Calculated properties

CGeSi3 (#44) by GFN1-xTB (tight binding) -> mean atomic volume 17.2 Å³ per atom
Hf3C (P6322) by r2SCAN -> mean atomic volume 18.1 Å³ per atom